Calculated properties

Lu2Co2Zn in Cmmm by DFT (r2SCAN) → ρ 9.72 g/cc, formation energy ΔEcp relative to the most competing phases 69 meV/atom, atomization energy per atom 4.13 eV/atom, Fermi-level density of states 0.47 per eV per atom